Simulation summary

single Pd adatom on suspended graphene containing a divacancy with its 4 edge atoms alternately replaced by N and O / rev-vdW-DF2 on r2SCAN+rVV10 geometries (remark: the same calculation in r2SCAN+rVV10 missed its lab check; may not be converged) / relative energy of the permeation transition state (reference: isolated atom): -1.17 eV / energy at the through-sheet saddle point with respect to an adatom on the defect-free sheet: 0.13 eV
isolated Ag atom on free-standing monolayer 1H-MoS2 containing a tilt grain boundary of misorientation angle 21.8° made of 5- and 7-membered rings with S-S homoelemental bonds / HSE06+rVV10 on r2SCAN+rVV10 geometries (remark: the same calculation in r2SCAN+rVV10 missed its lab check; the path didn't fully converge) / relative energy of the permeation transition state (reference: isolated atom): -0.46 eV / energy at the through-sheet saddle point with respect to an adatom on the defect-free sheet: 0.27 eV
one Ti atom on free-standing monolayer 1T-PtS2 with one S vacancy in the upper face / rev-vdW-DF2 on r2SCAN+rVV10 geometries (remark: the same calculation in r2SCAN+rVV10 missed its lab check; the top is a crossing of two electronic states) / relative energy of the permeation transition state (reference: isolated atom): -3.88 eV
single Ni atom on suspended graphene with a hexavacancy (one C6 ring missing) whose 6 rim atoms are each saturated with one F / rev-vdW-DF2 on r2SCAN+rVV10 geometries (remark: the same calculation in r2SCAN+rVV10 missed its lab check) / relative energy of the permeation transition state (reference: isolated atom): -0.67 eV / energy at the through-sheet saddle point with respect to an adatom on the defect-free sheet: 0.84 eV
one tantalum atom on a suspended hexagonal BN single layer with one nitrogen monovacancy / RPBE on r2SCAN+rVV10 geometries (remark: the same calculation in r2SCAN+rVV10 missed its lab check) / relative energy of the permeation transition state (reference: isolated atom): -2.18 eV / energy at the through-sheet saddle point with respect to an adatom on the defect-free sheet: -2.08 eV
single Bi atom on freestanding 1T-SnS2 monolayer with one S vacancy in the top S layer / RPBE on r2SCAN+rVV10 geometries (remark: the same calculation in r2SCAN+rVV10 missed its lab check; may not be converged) / relative energy of the permeation transition state (reference: isolated atom): 0.67 eV / energy at the through-sheet saddle point with respect to an adatom on the defect-free sheet: 1.12 eV
single Pd atom on freestanding monolayer 1H-MoS2 with a top-and-bottom S pair both substituted by O / HSE06+rVV10 on r2SCAN+rVV10 geometries (remark: the same calculation in r2SCAN+rVV10 missed its lab check) / relative energy of the permeation transition state (reference: isolated atom): 2.95 eV / energy at the through-sheet saddle point with respect to an adatom on the defect-free sheet: 5.10 eV
one Ta atom on free-standing monolayer 1H-WSe2 with O in place of one Se of the upper face / HSE06+rVV10 on r2SCAN+rVV10 geometries (remark: the same calculation in r2SCAN+rVV10 missed its lab check; the highest hop lies on one face, not in the crossing) / relative energy of the permeation transition state (reference: isolated atom): -1.25 eV / energy at the through-sheet saddle point with respect to an adatom on the defect-free sheet: 0.60 eV
one Ti atom on a free-standing 1H-MoS2 sheet with an O impurity on one S site of the upper surface / r2SCAN+rVV10 (remark: this method missed its lab check) / relative energy of the permeation transition state (reference: isolated atom): -0.71 eV / energy at the through-sheet saddle point with respect to bulk titanium: 4.17 eV / energy at the through-sheet saddle point with respect to an adatom on the defect-free sheet: 1.73 eV
one Au atom on a free-standing 1H-MoTe2 sheet with an O impurity on one Te site of the upper surface / HSE06+rVV10 on r2SCAN+rVV10 geometries (remark: the same calculation in r2SCAN+rVV10 missed its lab check) / relative energy of the permeation transition state (reference: isolated atom): 0.13 eV / energy at the through-sheet saddle point with respect to an adatom on the defect-free sheet: 1.38 eV
single S atom on freestanding graphene with one C monovacancy / HSE06-D3(BJ) on r2SCAN+rVV10 geometries (remark: r2SCAN+rVV10 missed the one such barrier measured; partly strain, at r2SCAN+rVV10's lattice constant) / transition-state energy E_TS for penetration (isolated-atom reference): -5.06 eV
isolated Zn atom on free-standing monolayer 1H-MoS2 containing a tilt grain boundary of misorientation angle 21.8° made of 5- and 7-membered rings with S-S homoelemental bonds / rev-vdW-DF2 on r2SCAN+rVV10 geometries (remark: the same calculation in r2SCAN+rVV10 missed its lab check; the saddle is unconfirmed) / relative energy of the permeation transition state (reference: isolated atom): 0.37 eV / energy at the through-sheet saddle point with respect to an adatom on the defect-free sheet: 0.53 eV